Simulation summary

* LuRhC2 in Amm2: r²SCAN magnetic moment 0.0 μB per atom
* LiFeP in P4/nmm: r²SCAN+rVV10 magnetic moment 0.0 μB per atom
* Sr2PdC3 in P4/mmm: r²SCAN magnetic moment 0.0 μB per atom
* Cd3In in Pm-3m: r²SCAN magnetic moment 0.0 μB per atom
* GaPH2I2 in C2221: r²SCAN magnetic moment 0.0 μB per atom
* Mo2CuBe3 in P63/mmc: r²SCAN magnetic moment 0.0 μB per atom
* AgAlS2 in P-4m2: r²SCAN magnetic moment 0.0 μB per atom
* Ca3Zn2Ga2 in Immm: r²SCAN+rVV10 magnetic moment 0.0 μB per atom
* LuMg2B6 in P6/mmm: r²SCAN magnetic moment 0.0 μB per atom
* Ga4P3SCl in Pnma: r²SCAN+D4 magnetic moment 0.0 μB per atom
* B3AsS6 in Pa-3: r²SCAN magnetic moment 0.0 μB per atom
* PbTaS2 in P-6m2: rev-vdW-DF2 magnetic moment 0.0 μB per atom
* GdOs4Sb12 in Im-3: r²SCAN (remark: the magnetic order is undecided) magnetic moment 0.4 μB per atom
* Mg5TaO3N3 in Cm: r²SCAN+rVV10 magnetic moment 0.0 μB per atom
* Hf2TiSb in I-4: r²SCAN magnetic moment 0.0 μB per atom
* Li2ZnTiO4 in I-4: r²SCAN magnetic moment 0.0 μB per atom
* KAg3S2 in P-3m1: r²SCAN magnetic moment 0.0 μB per atom
* Li2Mg5Hf10N16 in R-3m: r²SCAN magnetic moment 0.0 μB per atom
* lithium manganese(III) oxide (LiMnO2) in I41/amd: r²SCAN+U magnetic moment 0.0 μB per atom
* Nb5Mo4Pd in P4/mmm: rev-vdW-DF2 magnetic moment 0.0 μB per atom
* InGaTe2 in I4/mcm: HSE06+D3 magnetic moment 0.0 μB per atom
* InPaO4 in R-3m: r²SCAN magnetic moment 0.0 μB per atom
* beta-tantalum oxynitride: r²SCAN magnetic moment 0.0 μB per atom
* In2Te3Se2 in Cmc21: r²SCAN+rVV10 magnetic moment 0.0 μB per atom